Calculated properties

| compound | symmetry | system | functional | remark | result |
|---|---|---|---|---|---|
| −2% strained Rh3Pt/Ru(0001) surface at 10000 Pa and 200 °C | - | - | RPBE | counted from water less hydrogen | energy of adsorbed oxygen 0.83 eV |
| Er2Cu4P5 | I4/mmm | - | r²SCAN | - | crystallographic density D_x 7.17 g/cm3; energy relative to the most stable decomposition products 47 meV atom⁻¹; density of states at the Fermi level 0.31 per eV per atom |
| orthorhombic CsCaI3 | Pnma | La on Ca's site | the study of a defect in HSE06 (on r2SCAN+rVV10's structures) | - | E_C − E_D (HSE06) 1.36 eV; defect acceptor ionization energy E_A − E_V calculated with HSE06 4.74 eV; HSE06 trap depth of the deepest defect level, relative to the nearest band edge 1.36 eV |
| cubic Hf3Al | Pm-3m, no. 221 | - | PBE | - | calculated band gap E_g 0.00 eV |
| fourfold-coordinated O adjacent to Sn and Nb in HfO2 at Δμ(O) = −3 eV | - | - | VASP (PBEsol, Makov-Payne) | Fermi level 2 eV below the conduction edge | energy cost of forming the defect -0.110 eV |
| ThPI | R-3m | - | rev-vdW-DF2 | - | crystallographic density D_x 6.34 g/cm3; energy relative to the most stable decomposition products 140 meV atom⁻¹ |
| tetragonal Ca2Pd6B | P4/mmm, no. 123 | hydrogen in an interstitial position (H_i) | r²SCAN | - | E_b of one added H atom 0.30 eV; lattice volume expansion due to a single hydrogen interstitial 2.5 Å3; M_tot(host cell + one H atom) − M_tot(host cell) 0.00 μB |
| Sc3PbH | Pm-3m | (111) surface | r2SCAN+rVV10 | - | surface formation energy 1.12 J/m² |